DFT results

Calculations on hole carriers in Sc₂Sr₂BaO₆ [I4/mmm] with r2SCAN + SOC yield a thermopower S with 1e+18 carriers/cm³ at 300 K of 592 μV/K, a thermopower S with 1e+19 carriers/cm³ at 300 K of 394 μV/K, a thermopower S with 1e+20 carriers/cm³ at 300 K of 204 μV/K and a thermopower S with 1e+21 carriers/cm³ at 300 K of 73 μV/K.

Calculations on hole carriers in Ga₂Ca [P6₃/mmc] with r2SCAN + SOC (remark: The undoped crystal's own electrons and holes change the coefficient by 10 μV/K or more up to 10²⁰ per cm³ at 300 K, up to 10²⁰ at 600 K and up to 10²¹ at 900 K, and the second set's often at heavier doping and lower temperature too. Those values, of which some even have their sign reversed, hang on the overlap, and on giving electrons and holes the same relaxation time. r2SCAN can close a real gap. HSE06 gives these bands no gap) yield a maximum PF/τ at 300 K of 1.4 ×10¹⁰ W/(m K² s), a maximum PF/τ at 600 K of 4.0 ×10¹⁰ W/(m K² s) and a maximum PF/τ at 900 K of 6.0 ×10¹⁰ W/(m K² s).

Calculations on AgCoS2 [P63/mmc] with r²SCAN yield a high-frequency edge of the phonon DOS of 415 cm⁻¹, an arithmetic mean of the phonon frequencies of 247 cm⁻¹, a TD derived from the average phonon frequency of 473 K, a width of the widest forbidden frequency range between phonon bands of 0 cm⁻¹, a zero-point energy of 45.9 meV atom⁻¹ and a cV(298 K) of 0.376 J g⁻¹ K⁻¹.

With r²SCAN, we obtain for Cs2Ni3S4 [Fmmm] a high-frequency edge of the phonon DOS of 375 cm⁻¹, an arithmetic mean of the phonon frequencies of 199 cm⁻¹, a TD derived from the average phonon frequency of 382 K, a width of the widest forbidden frequency range between phonon bands of 16 cm⁻¹, a zero-point energy of 37.0 meV atom⁻¹ and a cV(298 K) of 0.357 J g⁻¹ K⁻¹.